Computed values

We ran DFT (r2SCAN) on monoclinic BaK<sub>2</sub>S<sub>12</sub>O<sub>12</sub> (P2/c) and found that its bulk modulus B is 15 GPa.